DFT results

rhombohedral Mg$_{2}$TiSiO$_{6}$ [R3] was studied in PBE, where its effective mass of electrons equals 2.05 mₑ.
Within PBE+U, monoclinic Cr$_{4}$Sn$_{2}$O$_{9}$F$_{2}$ [C2/m] is found to have a volume of 12.2 Å^3/atom.
rhombohedral TaWC$_{2}$ [R$\bar{3}$m] was studied in PET-OMat-S (machine-learned potential), where its enthalpy of formation equals -0.19 eV per atom.
Rb2InScSe4 [I-42m] was studied in LDA, where its enthalpy of formation equals -1.20 eV per atom.
Within r2SCAN, trigonal Ga$_{2}$NAs [P3m1] (+2.4% biaxial strain in the (0001) plane) is found to have a lattice constant a of 3.687 Å, a c-axis length of 11.74 Å, a density ρ of 5.485 g/cm³, a mean nearest-neighbor separation of 2.126 Å, a minimum first-shell distance around As of 2.344 Å and a longest As–X distance (X = first-shell neighbor) of 2.465 Å.
tetragonal Li$_{2}$MnCoP$_{2}$ [P$\bar{4}$m2] (-0.5% biaxial strain in the (001) plane) was studied in PBEsol (remark: without LO-TO splitting), where its highest Γ-point phonon frequency equals 429 cm⁻¹.
hexagonal TiCu [P$\bar{6}$m2] was studied in MACE-MPA-0 (machine-learned potential) (remark: without LO-TO splitting), where its highest Γ-point phonon frequency equals 226 cm⁻¹.
Within PBEsol, Nb$_{4}$C$_{3}$Si MAX phase (+1.2% shear strain between [0001] and [1-100]) is found to have a mean nearest-neighbor separation of 2.243 Å, a minimum first-shell distance around C of 2.155 Å and a longest C–X distance (X = first-shell neighbor) of 2.255 Å.
Within PBEsol, tetragonal Ba$_{2}$ZrTiO$_{6}$ [P4/mmm] (+3% uniaxial strain along [001]) (remark: doubtful) is found to have an effective mass of electrons of 0.64 mₑ.
orthorhombic YSc$_{2}$In$_{2}$N$_{5}$ [Imm2] was studied in LDA, where its Hill shear modulus equals 119.3 GPa, its Young's modulus E in the Hill approximation equals 298.4 GPa, its Voigt-Reuss-Hill Poisson ratio ν$_{VRH}$ equals 0.250, its polycrystalline P-wave velocity equals 7.374 km s⁻¹ and its isotropic aggregate V$_{S}$ equals 4.256 km s⁻¹.
An atomically thin sheet of GeTe was studied in LDA, where its ionization energy equals 4.28 eV.
wurtzite AlAs [P63mc] was studied in HSE06, where its calculated energy band gap equals 2.42 eV. Measurements on AlAs (F-43m) find a band gap of 2.16 eV (298 K).